Simulation summary

Formula & Symmetry & Case & Theory & Remark & Result \\
\hline
Sn interface diffusion at the Cu(111) ∥ Ru(0001) CSL interface & - & matched at 13:12 surface cells, rotated by 16.1°, Ru strained by -2.7% and -2.7% & r2SCAN meta-GGA & this method missed its lab check; an idealized interface & diffusion activation energy along [$\bar{1}$01], including any defect formation 1.46 eV; diffusion activation energy along [1$\bar{2}$1], including any defect formation 1.46 eV; minimum activation energy over directions, referenced to bulk diffusion -0.22 eV; activation energy in the easiest direction minus the bulk value, plus the segregation energy -0.66 eV \\
zirconium monocarbide (ZrC) & Fm$\bar{3}$m & Sb diffusing interstitially & r2SCAN meta-GGA & not checked against measurements & migration energy for three-dimensional diffusion 4.59 eV; dissolution energy of Sb at the rate-limiting saddle point (reference: bulk antimony) 12.72 eV; true interstitial energy above the ground-state configuration on a host lattice site 3.00 eV; activation energy for migration as a true interstitial, with no stop on a host atom's site 1.58 eV \\